Computed values

r²SCAN gives BaIr2Sn2 [I4/mmm] a number of 5p electrons per barium atom in filled states of 6.0, an occupied Ba 5p band centre relative to E$_F$ of -13.78 eV, a number of 5d electrons per iridium atom in filled states of 8.2, an occupied Ir 5d band centre relative to E$_F$ of -2.67 eV, a number of 5s electrons per tin atom in filled states of 1.5 and an occupied Sn 5s band centre relative to E$_F$ of -7.94 eV. r2SCAN+rVV10 predicts that La3PoI7 [P3m1] has a number of 5d electrons per lanthanum atom in filled states of 1.8, a number of 4f electrons per lanthanum atom in filled states of 0.2, a centroid of the occupied La 4f PDOS (E$_{VBM}$ = 0) of -0.93 eV, a number of 6p electrons per polonium atom in filled states of 4.5, a centroid of the occupied Po 6p PDOS (E$_{VBM}$ = 0) of -0.34 eV and a number of 5p electrons per iodine atom in filled states of 5.3. r2SCAN+rVV10 gives the Ba-Pd-Pt-Bi compound Ba$_2$Pd$_4$PtBi$_3$ [P$\bar{4}$m2] a number of 6s electrons per bismuth atom in filled states of 1.7, an occupied Bi 6s band centre relative to E$_F$ of -11.24 eV, a number of 6p electrons per bismuth atom in filled states of 3.6 and an occupied Bi 6p band centre relative to E$_F$ of -2.99 eV. r²SCAN predicts that HfO2 [C2/m] has a number of 5d electrons per hafnium atom in filled states of 1.7, a centroid of the occupied Hf 5d PDOS (E$_{VBM}$ = 0) of -2.74 eV, a number of 2p electrons per oxygen atom in filled states of 4.9 and a centroid of the occupied O 2p PDOS (E$_{VBM}$ = 0) of -1.88 eV. r2SCAN+rVV10 gives Cs$_2$PaU$_2$S$_6$ (cesium protactinium uranium sulfide) [C2/m] a number of 5f electrons per uranium atom in filled states of 3.1, a centroid of the occupied U 5f PDOS (E$_{VBM}$ = 0) of -0.57 eV, a number of 3p electrons per sulfur atom in filled states of 4.6 and a centroid of the occupied S 3p PDOS (E$_{VBM}$ = 0) of -3.66 eV. r2SCAN+rVV10 predicts that C4H4N6S2 [C2/c] has a number of 2p electrons per carbon atom in filled states of 2.3, a centroid of the occupied C 2p PDOS (E$_{VBM}$ = 0) of -4.89 eV, a number of 1s electrons per hydrogen atom in filled states of 0.6, a centroid of the occupied H 1s PDOS (E$_{VBM}$ = 0) of -7.23 eV, a number of 2p electrons per nitrogen atom in filled states of 3.5 and a centroid of the occupied N 2p PDOS (E$_{VBM}$ = 0) of -4.21 eV. r²SCAN predicts that the La-Mg-In compound La$_2$Mg$_{16}$In [R3m] has a number of 5p electrons per indium atom in filled states of 3.6 and an occupied In 5p band centre relative to E$_F$ of -2.24 eV. r2SCAN+rVV10 gives BaLa$_2$O$_2$ (barium lanthanum oxide) [I4/mmm] a number of 2p electrons per oxygen atom in filled states of 4.7 and an occupied O 2p band centre relative to E$_F$ of -5.41 eV. r2SCAN+U predicts that K$_2$NiPuO$_6$ (potassium nickel plutonium oxide) [I4/mmm] has a number of 3p electrons per potassium atom in filled states of 5.9, a centroid of the occupied K 3p PDOS (E$_{VBM}$ = 0) of -11.43 eV, a number of 3d electrons per nickel atom in filled states of 8.0, a centroid of the occupied Ni 3d PDOS (E$_{VBM}$ = 0) of -3.69 eV, a number of 6d electrons per plutonium atom in filled states of 1.7 and a centroid of the occupied Pu 6d PDOS (E$_{VBM}$ = 0) of -3.58 eV. r2SCAN+U+rVV10 gives Rb$_2$CaVCl$_6$ (rubidium calcium vanadium chloride) [Fm$\bar{3}$m] a number of 4p electrons per rubidium atom in filled states of 6.0, a centroid of the occupied Rb 4p PDOS (E$_{VBM}$ = 0) of -10.81 eV, a number of 3d electrons per vanadium atom in filled states of 3.6, a centroid of the occupied V 3d PDOS (E$_{VBM}$ = 0) of -1.02 eV, a number of 3p electrons per chlorine atom in filled states of 5.7 and a centroid of the occupied Cl 3p PDOS (E$_{VBM}$ = 0) of -3.48 eV. r²SCAN gives LaNi3Ga4 [P4/mmm] a number of 4s electrons per gallium atom in filled states of 1.1, an occupied Ga 4s band centre relative to E$_F$ of -6.60 eV, a number of 4p electrons per gallium atom in filled states of 2.2 and an occupied Ga 4p band centre relative to E$_F$ of -3.55 eV. r2SCAN+rVV10 predicts that SrPdBi [I41md] has a number of 4d electrons per palladium atom in filled states of 9.5, an occupied Pd 4d band centre relative to E$_F$ of -2.69 eV, a number of 6s electrons per bismuth atom in filled states of 1.8, an occupied Bi 6s band centre relative to E$_F$ of -10.93 eV, a number of 6p electrons per bismuth atom in filled states of 4.1 and an occupied Bi 6p band centre relative to E$_F$ of -2.31 eV. r2SCAN+rVV10 gives C$_2$H$_8$Cl$_3$MnN [P2$_1$/c] a number of 2p electrons per carbon atom in filled states of 3.1, a centroid of the occupied C 2p PDOS (E$_{VBM}$ = 0) of -5.59 eV, a number of 3p electrons per chlorine atom in filled states of 5.7 and a centroid of the occupied Cl 3p PDOS (E$_{VBM}$ = 0) of -2.63 eV. r²SCAN gives the Cu-Zn-Ga compound Cu$_4$Zn$_4$Ga [I4/mmm] a number of 4p electrons per gallium atom in filled states of 3.4 and an occupied Ga 4p band centre relative to E$_F$ of -4.24 eV. r²SCAN gives Cs$_3$LiIrO$_4$ (cesium lithium iridium oxide) [C2/c] a number of 5p electrons per cesium atom in filled states of 5.9, a centroid of the occupied Cs 5p PDOS (E$_{VBM}$ = 0) of -8.83 eV, a number of 5d electrons per iridium atom in filled states of 6.7, a centroid of the occupied Ir 5d PDOS (E$_{VBM}$ = 0) of -3.65 eV, a number of 2p electrons per oxygen atom in filled states of 5.1 and a centroid of the occupied O 2p PDOS (E$_{VBM}$ = 0) of -2.88 eV. r²SCAN predicts that Co$_4$GeB [Pnma] has a number of 2p electrons per boron atom in filled states of 2.8 and an occupied B 2p band centre relative to E$_F$ of -4.86 eV. r²SCAN predicts that the Sr-Al-Sn compound Sr$_5$Al$_5$Sn [P$\bar{6}$m2] has a number of 3p electrons per aluminum atom in filled states of 2.6, an occupied Al 3p band centre relative to E$_F$ of -2.26 eV, a number of 5s electrons per tin atom in filled states of 1.7, an occupied Sn 5s band centre relative to E$_F$ of -6.67 eV, a number of 5p electrons per tin atom in filled states of 4.2 and an occupied Sn 5p band centre relative to E$_F$ of -1.19 eV. r2SCAN+rVV10 gives C$_6$H$_6$KLiO$_7$ [P$\bar{1}$] a number of 3p electrons per potassium atom in filled states of 6.0, a centroid of the occupied K 3p PDOS (E$_{VBM}$ = 0) of -10.94 eV, a number of 1s electrons per hydrogen atom in filled states of 0.6, a centroid of the occupied H 1s PDOS (E$_{VBM}$ = 0) of -5.20 eV, a number of 2p electrons per carbon atom in filled states of 2.3 and a centroid of the occupied C 2p PDOS (E$_{VBM}$ = 0) of -5.03 eV. r2SCAN+rVV10 predicts that C15H16O2S [P-1] has a number of 3p electrons per sulfur atom in filled states of 3.7 and a centroid of the occupied S 3p PDOS (E$_{VBM}$ = 0) of -3.66 eV. r²SCAN predicts that the Sc-Ni-Sn compound Sc$_2$Ni$_2$Sn$_3$ [Cmcm] has a number of 3d electrons per scandium atom in filled states of 1.9, an occupied Sc 3d band centre relative to E$_F$ of -1.78 eV, a number of 3d electrons per nickel atom in filled states of 8.9, an occupied Ni 3d band centre relative to E$_F$ of -1.79 eV, a number of 5s electrons per tin atom in filled states of 1.4 and an occupied Sn 5s band centre relative to E$_F$ of -7.76 eV. r²SCAN predicts that LiMgAs (lithium magnesium arsenide) [F$\bar{4}$3m] has a number of 4s electrons per arsenic atom in filled states of 1.7, a centroid of the occupied As 4s PDOS (E$_{VBM}$ = 0) of -9.93 eV, a number of 4p electrons per arsenic atom in filled states of 5.0 and a centroid of the occupied As 4p PDOS (E$_{VBM}$ = 0) of -1.78 eV. r²SCAN gives Ta$_2$S (tantalum sulfide) [Pbcm] a number of 5d electrons per tantalum atom in filled states of 4.0, an occupied Ta 5d band centre relative to E$_F$ of -2.76 eV, a number of 3p electrons per sulfur atom in filled states of 4.4 and an occupied S 3p band centre relative to E$_F$ of -5.44 eV. r²SCAN predicts that the Nb-Mo-Co compound NbMoCo$_6$ [Pmm2] has a number of 4d electrons per niobium atom in filled states of 4.5, an occupied Nb 4d band centre relative to E$_F$ of -2.99 eV, a number of 4d electrons per molybdenum atom in filled states of 5.5, an occupied Mo 4d band centre relative to E$_F$ of -3.05 eV, a number of 3d electrons per cobalt atom in filled states of 7.7 and an occupied Co 3d band centre relative to E$_F$ of -2.60 eV. r²SCAN gives K$_2$ThMo$_3$O$_{12}$ (potassium thorium molybdenum oxide) [C2/c] a number of 3p electrons per potassium atom in filled states of 6.0, a centroid of the occupied K 3p PDOS (E$_{VBM}$ = 0) of -10.32 eV, a number of 6d electrons per thorium atom in filled states of 1.3, a centroid of the occupied Th 6d PDOS (E$_{VBM}$ = 0) of -3.16 eV, a number of 5f electrons per thorium atom in filled states of 0.6 and a centroid of the occupied Th 5f PDOS (E$_{VBM}$ = 0) of -1.97 eV. r2SCAN+rVV10 predicts that Na3La2CeS6 [C2/m] has a number of 5d electrons per lanthanum atom in filled states of 1.7, a number of 4f electrons per lanthanum atom in filled states of 0.2, a centroid of the occupied La 4f PDOS (E$_{VBM}$ = 0) of -2.60 eV, a number of 5d electrons per cerium atom in filled states of 1.7, a number of 4f electrons per cerium atom in filled states of 1.2 and a centroid of the occupied Ce 4f PDOS (E$_{VBM}$ = 0) of -0.31 eV. r²SCAN predicts that the Zr-Ag-In compound ZrAgIn [P$\bar{6}$m2] has a number of 4d electrons per zirconium atom in filled states of 3.0, an occupied Zr 4d band centre relative to E$_F$ of -1.71 eV, a number of 4d electrons per silver atom in filled states of 9.7, an occupied Ag 4d band centre relative to E$_F$ of -5.29 eV, a number of 5s electrons per indium atom in filled states of 1.2 and an occupied In 5s band centre relative to E$_F$ of -6.18 eV. r2SCAN+rVV10 gives Ba$_2$Ir$_2$GeSi [P4mm] a number of 5p electrons per barium atom in filled states of 6.0, an occupied Ba 5p band centre relative to E$_F$ of -14.09 eV, a number of 5d electrons per iridium atom in filled states of 8.2, an occupied Ir 5d band centre relative to E$_F$ of -3.26 eV, a number of 4s electrons per germanium atom in filled states of 1.6 and an occupied Ge 4s band centre relative to E$_F$ of -8.96 eV. r²SCAN gives the La-Ag-Au compound La$_3$Ag$_2$Au [Cmmm] a number of 5d electrons per lanthanum atom in filled states of 2.2, an occupied La 5d band centre relative to E$_F$ of -1.94 eV, a number of 4f electrons per lanthanum atom in filled states of 0.2, an occupied La 4f band centre relative to E$_F$ of -1.72 eV, a number of 4d electrons per silver atom in filled states of 9.7 and an occupied Ag 4d band centre relative to E$_F$ of -5.03 eV. r²SCAN predicts that CsPdP$_4$O$_{12}$ [P2$_1$] has a number of 2p electrons per oxygen atom in filled states of 4.9 and a centroid of the occupied O 2p PDOS (E$_{VBM}$ = 0) of -3.88 eV. r²SCAN gives the Ti-Zn-Sn compound Ti$_6$ZnSn [P$\bar{6}$m2] a number of 3d electrons per titanium atom in filled states of 3.0, an occupied Ti 3d band centre relative to E$_F$ of -1.19 eV, a number of 3d electrons per zinc atom in filled states of 9.9, an occupied Zn 3d band centre relative to E$_F$ of -6.88 eV, a number of 5s electrons per tin atom in filled states of 1.3 and an occupied Sn 5s band centre relative to E$_F$ of -8.41 eV. r²SCAN gives RbGeH3 [P21/m] a number of 1s electrons per hydrogen atom in filled states of 1.1 and a centroid of the occupied H 1s PDOS (E$_{VBM}$ = 0) of -4.13 eV. r2SCAN+U predicts that KCo(SO4)2 [P-1] has a number of 2p electrons per oxygen atom in filled states of 4.9 and a centroid of the occupied O 2p PDOS (E$_{VBM}$ = 0) of -2.86 eV.